Ge on Ir's site in amorphous Ir45Ta55 (mean over sites) was studied in r2SCAN meta-GGA (remark: this method missed its lab check; a learned potential made the glass; only 2 sites gave a value; sites were chosen for an easy hop of the host's atom), where its difference in vacancy-mediated diffusion activation energy from Ir self-diffusion, taken as barrier difference less vacancy binding energy equals -0.57 eV.